Computed values

| formula | system | method | remark | result |
|---|---|---|---|---|
| a parallel bilayer of MoS2 midway between AbA BcB and AbA CaC stacking | at +4% biaxial strain, sites lettered from the bottom, anions in capitals | LDA | not checked against measurements | total energy referenced to the AbA BcB-stacked structure 22.86 meV per unit cell; vertical distance between the nearest atomic planes of adjacent layers 2.962 angstrom |
| bilayer of WSSe (Se-W-S from the bottom) on MoSe2 midway between AbA BcB and AbA CaC stacking | site order bottom to top, uppercase = anion, coherently strained layers | optB86b-vdW | not checked against measurements; sensitive to the choice of valence shells | total energy referenced to the AbA BcB-stacked structure 14.40 meV per unit cell; vertical distance between the nearest atomic planes of adjacent layers 3.326 angstrom |
| AA-stacked bilayer MoSe2 (parallel, AbA AbA) | stacking listed bottom to top, anions in uppercase | optB86b-vdW | not checked against measurements; sensitive to the choice of valence shells | total energy referenced to the AbA BcB-stacked structure 74.48 meV per unit cell; vertical distance between the nearest atomic planes of adjacent layers 3.794 angstrom |
| a bilayer of WSSe (Se-W-S from the bottom) on MoSSe (Se-Mo-S from the bottom) in AbA CaC stacking | sites lettered from the bottom, anions in capitals, strained to a common lattice | LDA | not checked against measurements | total energy referenced to the AbA BcB-stacked structure -12.02 meV per unit cell; vertical distance between the nearest atomic planes of adjacent layers 2.938 angstrom; electrostatic potential difference (vacuum above minus vacuum below) -1178.2 mV; wavenumber of the rigid-layer shear mode 22.2 cm-1; out-of-plane rigid-layer mode frequency 31.6 cm-1 |
| a parallel bilayer of H-MoTe2 in AbA AbA stacking | sites lettered from the bottom, anions in capitals | rev-vdW-DF2 | not checked against measurements; sensitive to the choice of valence shells | total energy referenced to the AbA BcB-stacked structure 91.78 meV per unit cell; vertical distance between the nearest atomic planes of adjacent layers 4.170 angstrom |
| a bilayer of H-WSTe (Te-W-S from the bottom) on MoSe2 in AbA AbA stacking | sites lettered from the bottom, anions in capitals, strained to a common lattice | optB86b-vdW | not checked against measurements; sensitive to the choice of valence shells | total energy referenced to the AbA BcB-stacked structure 66.28 meV per unit cell; vertical distance between the nearest atomic planes of adjacent layers 3.952 angstrom |
| bilayer of MoSSe (Se-Mo-S from the bottom) on MoSe2 with its upper layer shifted 1/6 of the cell's long diagonal from AbA AbA stacking | sites lettered from the bottom, anions in capitals, strained to a common lattice, AbA BcB is at 1/3 | r2SCAN+rVV10 | not checked against measurements | total energy referenced to the AbA BcB-stacked structure 42.11 meV per unit cell; vertical distance between the nearest atomic planes of adjacent layers 3.629 angstrom; electrostatic potential difference (vacuum above minus vacuum below) -733.1 mV |
| a bilayer of H-WSTe (S-W-Te from the bottom) on WSe2 midway between AbA BcB and AbA CaC stacking | sites lettered from the bottom, anions in capitals, strained to a common lattice | rev-vdW-DF2 in Quantum ESPRESSO on VASP's geometries | not checked against measurements; sensitive to the choice of valence shells | total energy referenced to the AbA BcB-stacked structure 19.67 meV per unit cell |
| parallel bilayer of WS2 with its upper layer shifted 5/12 of the cell's long diagonal from AbA AbA stacking | at +2% biaxial strain, sites lettered from the bottom, anions in capitals, AbA BcB is at 1/3 | r2SCAN+rVV10 | not checked against measurements | total energy referenced to the AbA BcB-stacked structure 8.54 meV per unit cell; vertical distance between the nearest atomic planes of adjacent layers 3.171 angstrom; electrostatic potential difference (vacuum above minus vacuum below) -37.9 mV |
| AA-stacked bilayer WSe2 (parallel, AbA AbA) | ε_biaxial = -2%, registry given bottom first, anions in caps | LDA | not checked against measurements | total energy referenced to the AbA BcB-stacked structure 62.79 meV per unit cell; vertical distance between the nearest atomic planes of adjacent layers 3.819 angstrom |
| a bilayer of WSSe (S-W-Se from the bottom) on WSSe (Se-W-S from the bottom) in AbA AbA stacking | sites lettered from the bottom, anions in capitals | rev-vdW-DF2 | not checked against measurements; sensitive to the choice of valence shells | total energy referenced to the AbA BcB-stacked structure 75.06 meV per unit cell; vertical distance between the nearest atomic planes of adjacent layers 3.634 angstrom |
| bilayer of WSSe (Se-W-S from the bottom) on WSe2 midway between AbA BcB and AbA CaC stacking | site order bottom to top, uppercase = anion, coherently strained layers | rev-vdW-DF2 in Quantum ESPRESSO on VASP's geometries | not checked against measurements; sensitive to the choice of valence shells | total energy referenced to the AbA BcB-stacked structure 12.84 meV per unit cell |